Within N12, orthorhombic AlB2P2As (space group Imm2, no. 44) is found to have a bulk modulus of 125 GPa.

triclinic AgGaCl3Br (space group P1, no. 1) (-2% uniaxial deformation along [100]) was studied in DFT-r2SCAN (remark: without LO-TO splitting), where its highest zone-center phonon equals 360 cm⁻¹.